crystal, symmetry, case, functional, remark, result
bare α-Al₂O₃(11̄02) slab, -, "ordered monolayer of the alcohol C8H18O (R-OH → RO* + H*, R = octyl, H* on a surface anion)", optB88-vdW on rev-vdW-DF2 geometries, "not checked against measurements; a small difference, which magnifies errors", differential reaction energy per molecule from 2.74 to 4.11 molecules/nm² (negative = favorable) -3.0 eV
amorphous InGaZnO₄ capped with amorphous SiO₂ (model no. 2), -, Zn atom (bonded to 3 O at 1.90 to 2.11 Å and 1 N at 1.96 Å; bonded to the added N; 1.3 Å into the amorphous InGaZnO4 from the interface) at an O vacancy with added N (charge +1; 2.2 Å into the amorphous InGaZnO4 from the interface) in a stack, r2SCAN ΔSCF on HSE06 geometries, atoms' shifts narrowly missed their lab check; one small model of the interface; includes a wider rearrangement of the stack; atoms move off their sites, Zn 2p CLS vs. mean BE inside defect-free a-InGaZnO₄ 0.51 eV
AlN, -, "gallium substituting for aluminum neighboring the nitrogen vacancy, charge -2, spin 1/2, about Cs symmetry, nucleus: N with 4 Al at 1.88 to 2.01 Å, 2.01 Å from the atom with the most spin, mean of 2 alike", r2SCAN on HSE06 geometries, -, e²Qq/h (¹⁴N) 0.47 MHz; Voronoi atomic spin population ρ 0.033 electrons
Mo₂C, "Pbcn, No. 60", "cleavage on the (001) plane, ζ-Fe₂N type, a < c < b, in-plane cut sharing one layer's atoms between the two slabs, C/C terminations", DFT-r2SCAN, "this cut was chosen for its relaxed work, and a flat one may break fewer bonds", decohesion energy without relaxation at a separation of 1.4 Å beyond the equilibrium interplanar spacing 5.493 J/m2; decohesion energy without relaxation at a separation of 1.9 Å beyond the equilibrium interplanar spacing 6.545 J/m2; decohesion energy without relaxation at a separation of 2.6 Å beyond the equilibrium interplanar spacing 7.141 J/m2; decohesion energy without relaxation at a separation of 3.6 Å beyond the equilibrium interplanar spacing 7.377 J/m2; rigid separation energy in the large-separation limit 7.442 J/m2
a Ge dangling bond (backed by three O) near the interface of GeO2 on Ge(110), -, "2.0 Å into the amorphous GeO2 from interface 2, total charge 0, reaction: Ge• + H2 → Ge-H + H", DFT-r2SCAN, one path at one site in one model; an end point may not be fully relaxed; not checked against measurements, E_a (forward) 1.23 eV
wurtzite BeO, "P6₃mc, No. 186", "chromium hopping between interstitial positions, path: the lowest for long-range travel within one plane, charge +3", DFT-r2SCAN, not checked against measurements, barrier height for migration 2.13 eV
amorphous indium-gallium oxide (1:1 In:Ga), -, "O atom (bonded to 3 In and 1 Ga; 3.09 Å from the defect) at an O vacancy (charge 0; the missing O was bonded to 1 In and 2 Ga; nearest metals Ga at 1.5 Å, In at 1.6 Å, Ga at 2.6 Å, Ga at 3.3 Å and In at 3.4 Å)", HSE06 on r2SCAN geometries, such values missed their lab check; a learned potential made the glass, ¹⁷O quadrupolar coupling constant C_Q -1.90 MHz
a-InGaZnO₄ functionalized with OH at 6.9 groups/nm², -, "Mo atom (in a molecule with no bond to the surface; bonded to 6 C) of intact adsorbed Mo(CO)6, adsorbate coverage of 0.86 per nm²", PBEsol ΔSCF on r2SCAN+rVV10 geometries, "not checked against measurements; one small patch, and a learned potential made the glass; the surface is metastable, as it has a lower form; less sure for a transition metal in a compound", Mo 3d5/2 chemical shift relative to Mo bonded to 6 C in gas-phase hexacarbonylmolybdenum(0) -1.23 eV